| Crystal | Symmetry | System | Theory | Remark | Electron affinity χ [eV] |
|---|---|---|---|---|---|
| As₂O₃ | C2 | two-dimensional structure, layer number N = 1 | rVV10 | - | 2.2 |
| Ni2SeS3 | - | Te substituting for Se in a sheet, 1 in 6 | r2SCAN meta-GGA | doubtful | 5.1 |
| LaInOSe₂ | P4/nmm | (101) surface plane, d_slab = 7.8 Å | BLYP | - | 2.3 |
| HgTeSe2 | - | S substituting for Se in a sheet, 1 in 24 | HSE06 hybrid DFT | - | 3.7 |
| NaLaSe₂ | R3̄m | (112̄0) surface plane, d_slab = 13.0 Å | sX-LDA | - | 2.8 |
| MgHg₂ZnS₄ | R3m | (112̄0) surface plane, d_slab = 8.0 Å | r2SCAN meta-GGA | - | 4.3 |
| KGaPo2 | I4/mcm | (101) surface, 5.5 Å film | DFT (PBEsol) | - | 2.9 |
| In3Ga2P2As3 | Cm | (010) surface, 4.1 Å film | DFT-LDA | - | 3.7 |